Calculated properties

[vdW-DF2] tBuCOOH adsorbed on bare Cu(111), coverage 1.14 per nm², intact (remark: the same calculation in r2SCAN+rVV10 missed its lab check): electronic adsorption energy ΔE_ads, exothermic negative = -0.46 eV
[r²SCAN + Boltzmann transport with a constant mean free path] RhNb (P4/mmm, no. 123), r2SCAN structure (remark: this method missed its lab check; the lattice has imaginary phonons at 295 K in one or more functionals): low-field Hall coefficient R0 for H ∥ a at T = 295 K = 0.843 ×10⁻¹⁰ m³/C, 295 K low-field ordinary Hall coefficient (B along c, electrons negative, holes positive) = 0.501 ×10⁻¹⁰ m³/C, low-field ordinary Hall constant at 295 K, averaged over field directions (positive if hole-like) = 0.729 ×10⁻¹⁰ m³/C
[r²SCAN on r²SCAN+rVV10 geometries] a free-standing (001) film of 6 cation layers cut from polar orthorhombic (Pca21) Hf0.5Zr0.5O2, polar axis c, Hf and Zr in alternate planes, with 1 × (O replaced by N on the positive face and O replaced by F on the negative face) per 26 Å² cell (remark: not checked against measurements): E_surf (mean of both faces, relative to the crystal and free HF and NH3 and H2O at 0 K) = 2.3 J m-2, energy relative to the bulk monoclinic (P21/c) phase and free HF and NH3 and H2O at 0 K = 686.4 meV per cation, parent-crystal ΔE vs. bulk monoclinic (P21/c) = 55.3 meV per cation, electron potential energy in vacuum outside the positive polar surface minus that outside the negative one = 0.43 eV
[r²SCAN+rVV10] bare cobalt(0001), butanethiol adsorbed, 0.84 nm² cell: d_min(S_molecule–Co_surface) = 2.20 Å, Q_Bader(adsorbate) = -0.09 e
[PBEsol ΔSCF on r²SCAN+rVV10 geometries] Ru(0001), with a quarter layer of O in hcp hollows (2×2), surface Ru atom (bonded to H, O and 9 Ru; 1.1 Å below the adsorbate-free surface's top heavy atom; one of 2 alike) beside reacted SiH3(NiPr2) (split into C6H14NSi (on O and Ru) and 3 × H (on Ru)), coverage 0.99 per nm² (remark: its lab check passed, but had no case like this; other products may be lower): Fermi-referenced Ru 3d5/2 XPS binding energy calibrated to a single measured peak = 279.99 eV, Ru 3d5/2 binding energy shift relative to the substrate peak = -0.01 eV
[r²SCAN+rVV10] methylated amorphous SiO₂ as a model for SiOCH, with 2.8 Si–CH₃ nm⁻² and 1.4 OH nm⁻², reaction AcOH → OAc* + H* (by O-H scission, opening one of the surface's Si-O bonds; AcOH = acetic acid), 1.45 nm² cell (remark: one patch of a glass that a learned potential made; the slab may have a lower form): d_H-O (new bond, product state) = 0.96 Å, d_O-Si (new bond, product state) = 1.64 Å
[a collision-limit estimate on PBE0-D3(BJ)] the gas-phase reaction Si(NMe2)3(OH) → Si(NMe2)3 + OH (remark: not checked against measurements): maximum possible log10 k∞ at 200 °C, k∞ in s⁻¹ = -40.1, maximum possible log10 k∞ at 300 °C, k∞ in s⁻¹ = -29.9, maximum possible log10 k∞ at 400 °C, k∞ in s⁻¹ = -22.7
[HSE06 on r²SCAN+rVV10 geometries] Ti-doped antipolar orthorhombic Pbca ZrO₂ with 6.25% of the cation sites occupied by Ti, clamped to the polar phase's (111) plane at -1% biaxial strain, in its own lowest orientation, one quasi-random Zr30Ti2O64 cell (remark: not checked against measurements): ΔE relative to the polar Pca2_1 film = -8.0 meV per formula unit
[r²SCAN+rVV10] amorphous Al2O3 with 7.2 OH per nm², reaction Mo(CO)6 → Mo(CO)5* + CO at a full inhibitor layer of methanesulfonic acid (bound by MeSO3H + OH* → CH3SO3* + H2O; 3.6 per nm²), less one molecule per cell,, 1.11 nm² cell (remark: not checked against measurements; one patch of a glass that a learned potential made; the slab has a lower form): ΔE_rxn (separated reactants → adsorbed products) = 1.11 eV, ΔE_rxn (separated reactants → separated products) = 1.24 eV
[rev-vdW-DF2] antiparallel HfS₂ bilayer at the midpoint of the sliding path from AbC AcB to AbC BaC, under a vertical pressure of 1 GPa, sites lettered from the bottom, anions in capitals (remark: not checked against measurements; sensitive to the choice of valence shells): energy (enthalpy) with respect to AbC AcB stacking = 17.25 meV per unit cell, vertical distance between the nearest atomic planes of adjacent layers = 2.971 Å
[hybrid DFT (HSE06)] rutile GeO₂ (P4₂/mnm, no. 136), arsenic-vacancy pair (As_Ge–Va_O), in its lowest form at each charge (remark: the pair may not be bound; its two charges lie on unlike sites or axes; not checked against measurements): transition level (+/3+) above Ev = 1.53 eV, pressure derivative of the (+3/+1) level position above the valence-band maximum = -4 meV/GPa, pressure dependence of the (+3/+1) level depth below EC, d(EC − ET)/dP = 57 meV/GPa
[HSE06 on r²SCAN geometries] BN (F4̄3m, no. 216), γ-line for a rigid shift of 1/2[11̄0] on the (110) plane (remark: not checked against measurements; the true top may lie between two points): unstable stacking fault energy γ_usf with in-plane relaxation also allowed = 6006 mJ/m²
[DFT (PBEsol)] Si adatom on the Si-terminated (101) surface of ThSi₂-type LaSi₂, top atoms shifted to the lowest form found in the cut's own cell (remark: not checked against measurements): effective formation energy, measured from the perfectly stoichiometric bulk crystal at 300 °C = 0.29 eV
[HSE06-D3(BJ)//r²SCAN+rVV10] Si(110) surface with its remaining dangling bonds terminated by H, reaction I* + H* → HI(g) (recombinative desorption) at two bonded surface atoms (Ge-I and Ge-H), 1.25 nm² cell (remark: not checked against measurements): reaction energy to the separated products = 2.56 eV, surface reaction energy excluding product desorption = 2.01 eV, desorption energy of the gaseous product = 0.55 eV
[r²SCAN+rVV10] wurtzite AlN with 16.7% Sc on the cation sublattice, the Sc atoms filling neighboring basal planes in turn, stress-free, Al40Sc8N48 cell: calculated density = 3.325 g/cc, effective polar phonon frequency perpendicular to c = 638 cm-1, effective polar phonon frequency along c = 586 cm-1
[ωB97M-V/C-PCM//B3LYP-D4] aqueous Ga(OH)₂(H₂O)-PH₂ + HF reaction (Ga–P cleavage, GaP cluster model), 1 further explicit water, etchant at 1 mol/L, a path on which the metal first binds the new group (remark: this method missed its lab check; the metal has fewer neighbors than in many solids, so may react far more easily than its film; the metal may hold too few waters; ωB97M-V's barriers on metals are below measured ones): activation free energy at 25 °C (largest rise from the reactants or any earlier minimum) = 72.5 kJ/mol, log10 of the pseudo-first-order Eyring rate constant per bond in s⁻¹ at 25 °C and 1 mol/L etchant = 0.1
[harmonic transition-state theory on rev-vdW-DF2] the reaction CH2CHC* → CHCHC* + H* on Ir(211) (remark: this method missed its lab check on barriers): decadic logarithm of the forward rate coefficient in s⁻¹ at 200 °C = 11.9, decadic logarithm of the forward rate coefficient in s⁻¹ at 300 °C = 12.1, decadic logarithm of the forward rate coefficient in s⁻¹ at 400 °C = 12.3, lg(k_rev/s⁻¹) at 300 °C, site-normalised, unit coverages = 5.8
[RPBE//r²SCAN+rVV10] initially bare rutile TiO2(110), after adsorbing 2.6 HCl per nm², 1.15 nm² cell (remark: sensitive to the slab's thickness): vacuum level shift relative to the unmodified surface, referenced to the electrostatic potential deep in the slab = 0.48 eV
[r²SCAN with half a core hole] a-InGaZnO₄ cooled at a rate of 3 × 10¹² K/s, O atom (neighbours In at 2.16 Å (which has 6 O), In at 2.18 Å (6 O), In at 2.19 Å (6 O); 3.76 Å from the defect) at an O vacancy (charge 0; the missing O was bonded to 2 Ga and 1 Zn; nearest metals Zn at 1.4 Å, Ga at 1.6 Å, Ga at 2.6 Å, Ga at 3.2 Å and Zn at 3.5 Å) (remark: such values missed their lab check; a learned potential made the glass): shift in the O K-edge absorption threshold with respect to the same atom without the defect = -0.65 eV, centre-of-gravity shift of the O K-edge absorption spectrum with respect to the same atom in the defect-free cell = -0.34 eV
[transition-state theory on HSE06-D3(BJ)//r²SCAN+rVV10] AlN(101̄0) with Al-NH₂ and N-H surface groups, one on each top Al and N atom, reaction N-AlCl2* + H → N-AlCl* + HCl (ligand's removal by a hydrogen atom; following N-H* + AlCl3 → N-AlCl2* + HCl; the grafted Al is bonded to one N and two NH2 of the surface), 0.93 nm² cell (remark: not checked against measurements; the products lie above the transition state): common logarithm of the barrier-crossing frequency per free site, in s⁻¹, from the gas at 1 Torr and 100 °C = -7.0, common logarithm of the barrier-crossing frequency per free site, in s⁻¹, from the gas at 1 Torr and 200 °C = -4.4, common logarithm of the barrier-crossing frequency per free site, in s⁻¹, from the gas at 1 Torr and 300 °C = -2.7, common logarithm of the barrier-crossing frequency per free site, in s⁻¹, from the gas at 1 Torr and 400 °C = -1.5
[r²SCAN ΔSCF on r²SCAN+rVV10 geometries] amorphous HfO₂ with 6.7 OH groups/nm², surface O atom (bonded to 2 H and Hf; donating 2 H bonds to O; 1.4 Å below the adsorbate-free surface's top heavy atom) beside intact adsorbed CF3COOH, coverage 0.84 per nm² (remark: its lab check passed, but had no case like this; one small patch, and a learned potential made the glass; at best metastable, as a reacted form is lower; a bond of the surface opens): O 1s XPS binding energy referred to the vacuum level of the surface before adsorption and calibrated to a single measured peak = 537.49 eV, O 1s binding energy shift relative to the substrate peak = 3.14 eV, O 1s CLS in the initial-state approximation, relative to the substrate peak = 1.64 eV, final-state contribution to the O 1s core-level shift relative to the substrate peak = 1.50 eV
[ωB97M-V//ωB97X-D3(BJ)] electron-induced loss of a singly charged chlorine cation from gas-phase ScCl₂ leaving neutral ScCl and 2 free electrons (remark: not checked against measurements; a ground state's spin is unsure; spin-contaminated): Eth (thermochemical, 0 K) = 17.95 eV
[scalar-relativistic r²SCAN] neutral Sc atom interacting with a neutral Tc atom in vacuum, lowest electronic state found, spin-unrestricted (remark: spin-contaminated, so the true ground state's may differ): net unpaired electron count at an internuclear distance of 2 Å = 2
[transition-state theory on rev-vdW-DF2//r²SCAN+rVV10 (no better than guessing on published processes)] bare W(110) as against amorphous SiO₂ with 4.1 × 10¹⁴ OH/cm², initial uptake of HfCl4 after the inhibitor trichloro(propyl)silane (100 Pa; a full layer wherever it stays), precursor at 10 Pa (remark: this method missed its lab check on sticking probabilities; first steps on ideal surfaces, not a film's selectivity; one patch of a glass that a learned potential made; the slab has a lower form; this approach missed its lab check on selectivity; uptake on W(110) is rough): base-10 logarithm of the uptake rate on W(110) relative to SiO₂ at 150 °C = 0.1, base-10 logarithm of the uptake rate on W(110) relative to SiO₂ at 250 °C = 0.2